Computed values

defect complex of an oxygen vacancy and an added selenium atom near the a-SiO2/a-InGaZnO4 heterointerface (at a depth of 1.3 Å in amorphous InGaZnO4 from interface 1) was studied in HSE06 hybrid DFT (remark: one site in one model; this method missed its lab check), where its isotropic hyperfine coupling constant A_iso of the 77Se nucleus with the most spin density, charge state +3 equals 515.1 MHz. gaseous FeCpMe(CO)2⁻ (doublet, anion of: dicarbonyl(cyclopentadienyl)(methyl)iron) was studied in PBE0-D3(BJ)//ωB97X-D3(BJ), where its ΔE_elec (quartet − doublet) equals 0.13 eV. Within r2SCAN on HSE06 geometries, a vacant N site next to a Ge substitutional on Al in AlN (charge -3, spin 1/2, about Cs symmetry, nucleus: Al with 3 N at 1.90 to 1.93 Å and 1 Ge at 2.34 Å, 2.34 Å from the atom with the most spin, mean of 2 alike) is found to have a ²⁷Al quadrupolar coupling constant of -5.18 MHz and a Voronoi atomic spin population ρ of 0.108 electrons. The reaction La* + DME(g) → La(DME)* (DME = 1,2-dimethoxyethane) at a top La atom (originally bonded to 8 Cl) on LaCl3(10-10) surface (1.96 nm² surface cell) was studied in rev-vdW-DF2//r2SCAN+rVV10 (remark: not checked against measurements), where its reaction energy of the ligand uptake step equals -1.17 eV. A H interstitial defect next to a N substitutional on As in AsGa (charge 0, C3v symmetry, local vibrational mode: the highest of 4, mainly a stretch of N-H) was studied in r2SCAN meta-GGA, where its harmonic wavenumber equals 2889 1/cm, its harmonic wavenumber for a supercell of 64 lattice sites with single-k-point sampling equals 2895 1/cm, its wavenumber ν̃ in the harmonic approximation for ²H on the defect's H site equals 2112 1/cm and its harmonic frequency ω with nitrogen-15 substituted for the defect's nitrogen-14 atom equals 2882 1/cm. the gas-phase oxidative addition Rh(acac)(cod) + N2H4 → Rh(acac)(NH2)2(cod) (acac: acetylacetonate, cod: 1,5-cyclooctadiene) was studied in ωB97M-V//ωB97X-D3(BJ) (remark: this method missed its lab check on activation energies; spin-contaminated), where its enthalpy of the singlet transition state relative to the separated reactants at 298 K equals 210.6 kJ/mol. the decomposition of adsorbed Mo(N(CH3)2)4 into Mo(CH3NCH2)(N(CH3)2)3* plus H* on molybdenum ((321) facet) preloaded with 10.8 NH per square nanometre (surface cell area 1.67 nm²) was studied in r2SCAN+rVV10//rev-vdW-DF2 (remark: the same calculation in rev-vdW-DF2 missed its lab check on clean surfaces' barriers; the clean surface was searched harder than the layer; it binds differently on the clean surface), where its TS energy shift, covered minus clean surface, gas-referenced equals 4.28 eV. CH3C(CH2)CH3(ads) → CH3C(CH2)CH2(ads) + H(ads) on Al-terminated NiAl(100) was studied in optB88-vdW//rev-vdW-DF2 (remark: not checked against measurements), where its reaction energy at infinite separation of the adsorbed species equals -0.43 eV. Within ωB97M-V//ωB97X-D3(BJ), the gas-phase dissociative ionization e⁻ + BMe2(NiPr2) → BMe2 + NiPr2⁺ (rearranged) + 2 e⁻ (remark: not checked against measurements) is found to have a thermochemical reaction threshold ΔE(0 K) of 9.75 eV. Within optB86b-vdW on r2SCAN geometries, dissolved Mn in RuTi (Pm-3m) (rich limits set by the pure elements or spontaneous vacancies, ignoring other compounds) (remark: the same calculation in r2SCAN missed its lab check; may not be converged with the cell's size; this route is in doubt) is found to have an activation energy for Ti-vacancy-mediated diffusion at equilibrium under Ru-rich conditions, referenced to the most stable site of 4.72 eV and an activation energy for Ti-vacancy-mediated diffusion at equilibrium under Ti-rich conditions, referenced to the most stable site of 8.73 eV. Within HSE06 on r2SCAN+rVV10 geometries, layered hexagonal Al0.75Sc0.25N with Si donors on 6.25% of the cation sublattice and compensating metal-site vacancies on 2.08% of it, flat layers imposed (+2% biaxial strain relative to the wurtzite phase's (0001) plane, one Al32Sc12Si3N48 SQS cell) (remark: not checked against measurements) is found to have a relative energy with respect to the wurtzite film of 170.8 meV per formula unit. C on O's site next to Ta on Hf's site in HfZrO4 (Pc) (polar orthorhombic phase, Hf and Zr in alternate (001) planes, charge 0, spin 1/2, on the O site with 2 Hf and 1 Zr at a mean 2.11 Å, about C1 symmetry, nucleus: O with 2 Zr at 2.03 to 2.15 Å and 1 Hf at 2.12 Å, 2.91 Å from the atom with the most spin) was studied in PBEsol on HSE06 geometries (remark: this charge is never the stable one), where its Fermi contact hyperfine coupling a_iso of ¹⁷O equals -8.09 MHz, its anisotropic ¹⁷O hyperfine coupling constant b (A∥ = a + 2b) equals -3.49 MHz, its electric quadrupole interaction constant eQV_zz/h of O-17 equals 1.37 MHz and its Voronoi atomic spin population ρ equals 0.022 electrons.